Computed values

| formula | space group | method | result |
|---|---|---|---|
| Li3Mn2CAs2 | C2/m | r2SCAN meta-GGA | lead of the best altermagnetic order over the best other 0.0 meV per magnetic atom; mean altermagnetic splitting 0.073 eV; largest altermagnetic splitting 0.24 eV |
| FeTcMoB₂ | Cmmm | r2SCAN meta-GGA | lead of the best altermagnetic order over the best other 64.3 meV per magnetic atom; mean altermagnetic splitting 0.088 eV; largest altermagnetic splitting 0.67 eV; spin polarisation of a current along its best direction 7 % |
| PtMnO₄ | I4₁md | r2SCAN meta-GGA | lead of the best altermagnetic order over the best other 10.7 meV per magnetic atom; mean altermagnetic splitting 0.088 eV; largest altermagnetic splitting 0.54 eV |
| rhombohedral CuLaO₃ | - | r2SCAN meta-GGA | lead of the best altermagnetic order over the best other 89.8 meV per magnetic atom; largest altermagnetic splitting 0.12 eV |
| rutile NiF2 | P42/mnm | r2SCAN meta-GGA | lead of the best altermagnetic order over the best other 6.2 meV per magnetic atom; mean altermagnetic splitting 0.029 eV; largest altermagnetic splitting 0.30 eV |
| cobaltic fluoride | C2/c | r²SCAN+U | lead of the best altermagnetic order over the best other 34.6 meV per magnetic atom; mean altermagnetic splitting 0.061 eV; largest altermagnetic splitting 0.27 eV |
| VInI₃ | R3c | r2SCAN meta-GGA | lead of the best altermagnetic order over the best other 2.8 meV per magnetic atom; largest altermagnetic splitting 0.10 eV |
| FeMn₂Cl₆ | P4₂/mnm | PBE+U | lead of the best altermagnetic order over the best other 5.7 meV per magnetic atom; mean altermagnetic splitting 0.058 eV; largest altermagnetic splitting 0.30 eV |
| FeLa₃Sb₆ | C222 | r2SCAN meta-GGA | lead of the best altermagnetic order over the best other 1.7 meV per magnetic atom; mean altermagnetic splitting 0.018 eV; largest altermagnetic splitting 0.11 eV; spin polarisation of a current along its best direction 3 % |
| iron(III) oxide-hydroxide | Pca2₁ | r2SCAN meta-GGA | lead of the best altermagnetic order over the best other 55.3 meV per magnetic atom |
| Fe₂CuO₂F₄ | P2₁/c | r2SCAN meta-GGA | lead of the best altermagnetic order over the best other 8.1 meV per magnetic atom; mean altermagnetic splitting 0.079 eV; largest altermagnetic splitting 0.31 eV |
| NH₄FeS₂ | I-42d | r2SCAN meta-GGA | lead of the best altermagnetic order over the best other 91.9 meV per magnetic atom; largest altermagnetic splitting 0.20 eV |
| PdMn₂Sr₂Sb₄ | P4mm | r2SCAN meta-GGA | lead of the best altermagnetic order over the best other 2.5 meV per magnetic atom; mean altermagnetic splitting 0.027 eV; largest altermagnetic splitting 0.15 eV; spin polarisation of a current along its best direction 0.0 % |
| AgFe2OF5 | Imm2 | r²SCAN+U | lead of the best altermagnetic order over the best other 37.0 meV per magnetic atom; mean altermagnetic splitting 0.015 eV; largest altermagnetic splitting 0.08 eV |
| CrCo₂Br₆ | Pnnm | PBE+U | lead of the best altermagnetic order over the best other 7.0 meV per magnetic atom; mean altermagnetic splitting 0.041 eV; largest altermagnetic splitting 0.36 eV |
| MoTaBa₂O₆ | P4₂/mmc | r2SCAN meta-GGA | lead of the best altermagnetic order over the best other 26.3 meV per magnetic atom; mean altermagnetic splitting 0.081 eV; largest altermagnetic splitting 0.83 eV; spin polarisation of a current along its best direction 98 % |
| ferric antimonate | I4₁md | r2SCAN meta-GGA | lead of the best altermagnetic order over the best other 50.9 meV per magnetic atom; mean altermagnetic splitting 0.193 eV; largest altermagnetic splitting 0.73 eV |
| Mn₂NaAsS | I4₁md | r2SCAN meta-GGA | lead of the best altermagnetic order over the best other 0.5 meV per magnetic atom; mean altermagnetic splitting 0.337 eV; largest altermagnetic splitting 0.77 eV |
| VHgCl₄ | Imma | PBE+U | lead of the best altermagnetic order over the best other 0.8 meV per magnetic atom; mean altermagnetic splitting 0.029 eV; largest altermagnetic splitting 0.14 eV |
| RbAgCuF6 | C2/c | r2SCAN meta-GGA | lead of the best altermagnetic order over the best other 10.6 meV per magnetic atom; mean altermagnetic splitting 0.030 eV; largest altermagnetic splitting 0.13 eV |
| Fe₂Cu₂TeSeS₂ | C2 | DFT (PBEsol) | lead of the best altermagnetic order over the best other 85.2 meV per magnetic atom; mean altermagnetic splitting 0.092 eV; largest altermagnetic splitting 0.46 eV; spin polarisation of a current along its best direction 5 % |
| TcReCl₈ | P2 | r²SCAN+rVV10 | lead of the best altermagnetic order over the best other 1.9 meV per magnetic atom; mean altermagnetic splitting 0.011 eV; largest altermagnetic splitting 0.08 eV |